Calculated properties

CuGeAsTe in Pmn2$_{1}$, no. 31 by r2SCAN => shear modulus μ 30 GPa, Young's modulus 78 GPa
Ni$_{2}$AlP in P2$_{1}$/c, no. 14 by PBEsol => shear modulus μ 72 GPa, Young's modulus 189 GPa
MnP-type RhSb by r2SCAN => shear modulus μ 64 GPa, Young's modulus 167 GPa
Ta$_{2}$MnFe$_{3}$ in P6$_{3}$/mmc, no. 194 by r2SCAN => shear modulus μ 103 GPa, Young's modulus 260 GPa
RbZnAuS$_{2}$ in Cmme, no. 67 by r2SCAN => shear modulus μ 9 GPa, Young's modulus 24 GPa
Sc$_{3}$Bi$_{2}$Se in P-3m1, no. 164 by r2SCAN => shear modulus μ 42 GPa, Young's modulus 104 GPa
CaCdSn$_{2}$As$_{4}$ in I-4, no. 82 by r²SCAN+rVV10 => shear modulus μ 13 GPa, Young's modulus 36 GPa
Ti$_{2}$In$_{2}$N in P6$_{3}$/mmc, no. 194 by r2SCAN => shear modulus μ 59 GPa, Young's modulus 151 GPa
SrScIO6 in P312 by r2SCAN => shear modulus μ 43 GPa, Young's modulus 113 GPa
Fe$_{3}$AlSi$_{2}$ in P6/mmm, no. 191 by r2SCAN => shear modulus μ 99 GPa, Young's modulus 242 GPa
Ag2CuGeO4 in C2/m by r²SCAN+U => shear modulus μ 38 GPa, Young's modulus 105 GPa
TlLa$_{4}$Te$_{3}$ in I4/mmm, no. 139 by r²SCAN+rVV10 => shear modulus μ 29 GPa, Young's modulus 74 GPa
Mg$_{2}$Cd$_{3}$TeS$_{4}$ in I-4m2, no. 119 by r²SCAN+rVV10 => shear modulus μ 16 GPa, Young's modulus 44 GPa
ScMoSi in P-62m, no. 189 by r2SCAN => shear modulus μ 78 GPa, Young's modulus 198 GPa
Ta3V2B6 in Cmmm by r2SCAN => shear modulus μ 234 GPa, Young's modulus 557 GPa
Cu$_{3}$In$_{2}$ in P-3m1, no. 164 by r2SCAN => shear modulus μ 32 GPa, Young's modulus 88 GPa
Mg$_{5}$O$_{2}$(AsO$_{4}$)$_{2}$ in P-1, no. 2, spin polarisation off by r²SCAN+U => shear modulus μ 43.9 GPa, Young's modulus 107 GPa
Ca$_{3}$GdTe$_{4}$ in Pmmm, no. 47 by r2SCAN => shear modulus μ 28 GPa, Young's modulus 69 GPa
CaCd(CO$_{3}$)$_{2}$ in R-3, no. 148 by r2SCAN => shear modulus μ 34 GPa, Young's modulus 92 GPa
Zr$_{3}$NiC in Cmcm, no. 63 by r2SCAN => shear modulus μ 76 GPa, Young's modulus 194 GPa
TaAl$_{2}$ in I4$_{1}$/amd, no. 141 by r2SCAN => shear modulus μ 90 GPa, Young's modulus 224 GPa
N3H in Cc by r²SCAN+rVV10 => shear modulus μ 7 GPa, Young's modulus 17 GPa
Fe$_{3}$Co$_{4}$Ge in P4/mmm, no. 123 by r2SCAN => shear modulus μ 111 GPa, Young's modulus 281 GPa
La$_{2}$Rh$_{3}$Ga$_{5}$ in Ibam, no. 72 by r2SCAN => shear modulus μ 45 GPa, Young's modulus 120 GPa